Formula  Symmetry  Case  Method  Remark  Result  expt.
Mg-Li-Au compound Mg3Li2Au  P-3m1, #164  (10-10)-oriented surface, 4.0 Å film  GGA-PBE  -  density of states within about 0.2 eV of the Fermi energy 0.434 states/eV per atom  -
BiLi2SbO6  R3, #146  -  PBE+D3(BJ)  doubtful: it includes the strain energy of another functional's geometry  E_form -1.50 eV/atom  -
Al4B4P5N3  Imm2  -  PET-OMat-S (machine-learned potential)  doubtful: it includes the strain energy of another functional's geometry  E_form -0.28 eV/atom  -
AlGa2AsSb2  P3m1, #156  Ge_Sb (next to 3 Al and 1 Ga), 1 in 8  PBE+D3(BJ)  doubtful: it includes the strain energy of another functional's geometry  substitution energy 0.52 eV  -
magnesium copper phosphide MgCuP  Pnma, #62  Pb_Cu, 1 in 8  GGA-PBE  -  substitution energy 3.27 eV  -
MoSeTe  P-3m1  sheet, 4 layers  PBE+D2  -  E_vac − E_VBM 4.09 eV  -
ZnTe  F-43m  Sb substituting for Te, 1 in 16  r²SCAN  -  calculated maximum gap around the Fermi energy 1.534 eV; calculated HOMO-LUMO gap 0.000 eV  undoped ZnTe (sphalerite, F-43m): band gap 2.25 eV (at Γ)
titanium molybdenum aluminum carbide Ti3Mo3Al2C4  P3m1, #156  Sn_Al (next to 6 Al and 6 Mo), 25% Sn  r²SCAN  -  lattice parameter along the a axis 3.037 Å; c-axis lattice parameter 18.69 Å; average of the 12 shortest interatomic distances from the doping site 2.983 Å; relative variation of the volume per atom 1.976 %  -